compound, symmetry, theory, mean electron mass [m_e]
Cs2Tl2SnBr6, C2/m, r2SCAN+rVV10, 0.57